{"compound": "MgHfPtZn", "space_group": "F-43m", "system": "+1.5% biaxial strain in the (001) plane, other dimensions held", "method": "optB86b-vdW", "DOS within ~0.2 eV of EF [states/eV per atom]": 0.480, "mean carrier speed at the Fermi energy [10⁵ m/s]": 4.395, "E(ε) − E(0) [meV atom⁻¹]": 6.059, "⟨σ∥⟩ (tension positive) [GPa]": 3.829}
{"compound": "K2Al2Se3Te", "space_group": "C2", "system": "on the lattice of Ag2Al2Se3Te", "method": "DFT-PBEsol", "frequency of the lowest Γ-point optical mode (negative values denote imaginary frequencies) [1/cm]": -31.92, "mean electronic dielectric constant ε∞": 5.884, "long-wavelength index of refraction (isotropic average)": 2.426}